According to HSE06, F on O's site next to Nb on Hf's site in monoclinic HfO2 in P21/c (charge -1, spin 1/2, on the O site with 3 Hf at a mean 2.08 Å, about C1 symmetry, nucleus: O with 3 Hf at 2.12 to 2.20 Å and 1 Nb at 2.28 Å, 2.28 Å from the atom with the most spin) (remark: this charge is never the stable one) has an isotropic ¹⁷O hyperfine constant A_iso of 2.33 MHz, an anisotropic part b of the ¹⁷O hyperfine interaction (A∥ = a_iso + 2b) of -3.46 MHz, a quadrupolar coupling constant χ of oxygen-17 of -1.02 MHz, an EFG asymmetry (Vxx − Vyy)/Vzz of 0.07, a Voronoi atomic spin population ρ of 0.044 electrons and a p-projected spin magnetization within the atom's PAW sphere of 0.009 electrons.